Simulation summary

We ran DFT-r2SCAN on Pb2LaNbO6 (space group C2/m) and found that its energy of formation is -2.50 eV/atom.
We ran DFT-r2SCAN on Ru8Ni (space group I4/mmm) (remark: doubtful: it includes the strain energy of another functional's geometry) and found that its energy of formation is 0.12 eV/atom.
We ran DFT-r2SCAN on Sn5S2Se2Te (space group R3m) and found that its energy of formation is -0.37 eV/atom.
When PtPdPb4 (space group P4/mmm) is calculated with DFT-r2SCAN, the energy of formation is -0.22 eV/atom.
We ran rSCAN on NaNbO3 (space group P4mm) (remark: doubtful: it includes the strain energy of another functional's geometry) and found that its energy of formation is -2.75 eV/atom. In experiments on NaNbO3 (rhombic, Pbcm), the formation enthalpy is -1325 kJ/mol (298 K).
When Y3Co2In4 (space group P-6) is calculated with r2SCAN+rVV10, the energy of formation is -0.42 eV/atom.
When MoPt3 (space group Pmmn) is calculated with MS-B86bl, the energy of formation is -0.33 eV/atom.
We ran rev-vdW-DF2 on Ti2Pt2Se7Te (space group P3m1) and found that its energy of formation is -0.72 eV/atom.